Q: What does r²SCAN+rVV10 give for a free-standing (0001) film of 7 cation layers cut from α (corundum, R-3c) Al2O3 (indexed on a 4.8 × 4.8 × 13.0 Å cell, 2×2 cell, bare, doped with 2 Mg for Al and 1 O vacancy per 78 Å² cell, dopants in the second cation layer) (remark: this method missed its lab check)?
A: The dopant segregation energy referenced to the mid-film site, negative when segregation is favored is -0.104 eV per Mg.